Calculated properties

- CaMo2O4 (space group I41/amd): DFT-r2SCAN lowest zone-center optical phonon frequency (negative if imaginary) -176.3 cm^-1